Calculated properties

Crystal	Space group	Functional	Interband part of Im ε(ω) at a photon energy of 3 eV	Interband part of Im ε(ω) at a photon energy of 5 eV
GaCu₄La	Cmmm, orthorhombic	DFT (r2SCAN)	9.4	7.6